1. self-trapped holes (a peroxide at charge +2) in amorphous In-Ga-Zn oxide (In:Ga:Zn = 2:3:1): r2SCAN (remark: a learned potential made the glass; not checked against measurements, and a related check on crystals missed) standard deviation of the (+2/0) charge transition level across sites at the top of the valence band 0.24 eV, VBM-referenced (+2/0) transition level standard deviation over sites at the upper edge of the valence band 0.19 eV